First-principles data

Ge7Si3 (space group R3m), +4.5% uniaxial strain along [0001] by PET-OMat-S (machine-learned potential) -> volume 23.5 Å³ per atom
Cd₃Se₂Te (space group P3m1, no. 156) by bond-order (force field) -> volume 29.5 Å³ per atom
Mn₆RuPd (space group P-6m2, no. 187), (0001) plane strained biaxially by -0.75% by MACE-MPA-0 (machine-learned potential) -> volume 12.5 Å³ per atom
La₃InB (space group Pm-3m, no. 221), with the lattice vectors of La₃InC by PET-OMat-S (machine-learned potential) -> shear modulus (VRH average) 19.71 GPa, Young's modulus E in the Hill approximation 52.52 GPa, elastic modulus C11 77.30 GPa, elastic modulus C12 39.53 GPa, elastic modulus C44 20.28 GPa, ν_H 0.332